Crystal	Method	Remark	E_a for hopping along the fast-diffusion direction [eV]
a single Sb adatom on Ir(100)	RPBE	the same calculation in r2SCAN+rVV10 missed its lab check on barriers	0.989
isolated tungsten adatom on the (111) surface of rhodium subjected to 3% tensile biaxial strain	RPBE	not checked against measurements	0.433
single vanadium adatom on the fluorine-terminated (111) surface of silicon (one fluorine atom per top-layer atom)	PBEsol	the same calculation in r2SCAN+rVV10 missed its lab check on barriers; an idealized termination	0.149
single Co adatom on the Cu(111) surface alloy with 25 at.% Mn in the outermost layer	RPBE	not checked against measurements; the added element's arrangement is assumed	0.057
Co/Pt(111) (single Co adatom, 0.25 ML C)	r2SCAN+rVV10	not checked against measurements; the added element's arrangement is assumed	0.560
single W adatom on the Ru(0001) surface alloy with 25 at.% Pt in the outermost layer	PBEsol	not checked against measurements; the added element's arrangement is assumed	1.283
a single Nb adatom on monolayer WS2	rev-vdW-DF2	the same calculation in r2SCAN+rVV10 missed its lab check on barriers; a closer site of lower spin may have been missed; the adatom is metastable, as it's lower once it enters or rearranges the surface	0.697
single Au adatom on monolayer h-BN under 1.5% of biaxial tension	rev-vdW-DF2	the same calculation in r2SCAN+rVV10 missed its lab check on barriers	0.041